Computed values

* Pca21-phase HfO₂ with strontium on 3.12% of its cation sites, 1.56% of its O sites vacant to compensate and a further 1.56% vacant without compensation, no applied stress, random alloy modelled by one Hf₃₁SrO₆₂ SQS, single-domain, axis convention: 1 the longest axis, 3 parallel to P on the fluorite-referenced branch: r²SCAN (remark: not checked against measurements) e33 -1.32 C m⁻², e31 -1.59 C m⁻², e32 -1.44 C m⁻², e15 -0.26 C m⁻², e24 0.58 C m⁻²
* vacancy-compensated Y-doped Pca2₁ HfO₂, Y on 12.5% of cation sites and vacancies on 3.12% of O sites, film orientation (111), biaxial strain -2%, alloy model: one Hf₂₈Y₄O₆₂ SQS, domain state: single, tensor axes: 1 = long axis, 3 = P direction from the fluorite reference: r²SCAN+rVV10 (remark: not checked against measurements) e33 -1.07 C m⁻², e31 -0.36 C m⁻², e32 -1.03 C m⁻², e15 0.16 C m⁻², e24 0.66 C m⁻²
* polar orthorhombic (Pca21) Hf0.5Zr0.5O2 with Li on 6.25% of the cation sites and compensating vacancies on 4.69% of the O sites, stress-free, one quasi-random Hf15Zr15Li2O61 cell, single domain, axis 1 the long one and 3 along the polarization as counted from fluorite: r²SCAN (remark: not checked against measurements; the polar phase is strongly distorted; functionals disagree widely) e33 -0.02 C m⁻²
* Al,F-codoped polar orthorhombic Hf₀.₅Zr₀.₅O₂ (Pca2₁) with Al on 6.25% of cation sites and F on 3.12% of anion sites, no applied stress, random alloy modelled by one Hf₁₅Zr₁₅Al₂O₆₂F₂ SQS, single-domain, axis convention: 1 the longest axis, 3 parallel to P on the fluorite-referenced branch: HSE (remark: not checked against measurements) e33 -1.44 C m⁻², e31 -2.55 C m⁻², e32 -1.69 C m⁻², e15 -0.52 C m⁻², e24 0.45 C m⁻²
* polar orthorhombic (Pca21) HfO2 with Ba on 6.25% of the cation sites and Ta on 12.5% of the cation sites, stress-free, one quasi-random Hf26Ta4Ba2O64 cell, single domain, axis 1 the long one and 3 along the polarization as counted from fluorite: HSE (remark: not checked against measurements) e33 -1.86 C m⁻², e31 -3.21 C m⁻², e32 -2.24 C m⁻², e15 -0.54 C m⁻², e24 0.30 C m⁻²
* Pca2₁ Hf₀.₅Zr₀.₅O₂:N (3.12% anion-site substitution, 1.56% of O sites vacant for charge compensation), film orientation (111), biaxial strain -2%, alloy model: one Hf₁₆Zr₁₆O₆₁N₂ SQS, domain state: single, tensor axes: 1 = long axis, 3 = P direction from the fluorite reference: r²SCAN (remark: not checked against measurements) e33 -1.31 C m⁻², e31 -1.12 C m⁻², e32 -1.53 C m⁻², e15 -0.11 C m⁻², e24 0.74 C m⁻²
* polar orthorhombic (Pca21) HfO2 with N on 3.12% of the anion sites and compensating vacancies on 1.56% of the O sites, (001) film at 0% biaxial strain, Hf32O61N2 cell, single domain, axis 1 the long one and 3 along the polarization as counted from fluorite: r²SCAN (remark: not checked against measurements) e33 -0.98 C m⁻², e31 -1.56 C m⁻², e32 -1.28 C m⁻², e15 -0.22 C m⁻², e24 0.61 C m⁻²
* wurtzite GaN with 16.7% Be and 16.7% Ge on the cation sublattice, zero stress, one Ga₃₂Be₈Ge₈N₄₈ special quasirandom structure (SQS), single-domain: r²SCAN (remark: not checked against measurements) e33 0.53 C m⁻², e31 -0.27 C m⁻², e15 -0.18 C m⁻², e31,f -0.39 C m⁻²